At the r²SCAN+U level, Hg4Ti6Ta4O25 (space group P-1) shows an incompressibility of 90 GPa. At the r²SCAN+U level, Cu1 Mg11 Ni12 O24 (space group C2/m) shows an incompressibility of 189 GPa. According to r²SCAN+rVV10, KNbTe2 (space group P31m) has an incompressibility of 44 GPa. At the DFT-r2SCAN level, Ge1 Ru1 Sm1 (space group I4/mmm) shows an incompressibility of 91 GPa. According to r²SCAN+rVV10, RbHTe2O6F2 (space group P1) has an incompressibility of 22 GPa. At the DFT-r2SCAN level, Be1 F4 Mg1 (space group I4₁/a) shows an incompressibility of 100 GPa. At the DFT-r2SCAN level, Ti2VMo2Rh3C4 (space group P63/mmc) shows an incompressibility of 267 GPa. According to DFT-r2SCAN, Li17 N16 Zn15 (space group Cmm2) has an incompressibility of 125 GPa. At the DFT-r2SCAN level, Ir1 Nb1 Si1 (space group F-43m) shows an incompressibility of 218 GPa. According to r²SCAN+rVV10, Ga1 In2 Li1 Sb2 Te2 (space group P-4m2) has an incompressibility of 37 GPa. At the r²SCAN+U level, Mo2 O3 (space group R-3c) shows an incompressibility of 196 GPa. According to DFT-PBEsol, Ga1 O12 Sc1 W3 (space group P2₁3) has an incompressibility of 42 GPa. At the r²SCAN+rVV10 level, Ag1 O13 Ta3 V2 (space group P1) shows an incompressibility of 74 GPa. According to DFT-r2SCAN, V3WC3 (space group I-43m) has an incompressibility of 270 GPa. According to DFT-PBEsol, Au1 C1 Ti2 (space group P6₃/mmc) has an incompressibility of 177 GPa. According to r²SCAN+rVV10, GeSi3 (space group I-42d) has an incompressibility of 93 GPa.